DFT results

HSE06 run on (11-20)-oriented HgZnTe2 surface in R3m, No. 160, 6.7 Å film finished: calculated band gap = 1.8 eV
MACE-MPA-0 (machine-learned potential) run on VMnC in I-4m2, No. 119 finished: E_form = -0.2 eV atom⁻¹
PBE run on PdNiSi2 in Pmc21, (010) surface, 5.9 Å film finished: nearest-neighbor distance averaged over all atoms = 2.354 Å, slab thickness d between the centres of the outermost atoms = 4.805 Å, minimum atomic pair distance r_min = 2.320 Å
PBEsol+D3 run on Ga4Se3S in P3m1, No. 156, silicon replacing gallium (site 3 of 4), 25% Si (remark: doubtful) finished: net spin magnetic moment per cell = 0.106 μ_B, largest local magnetic moment (spin contribution) = 0.052 μ_B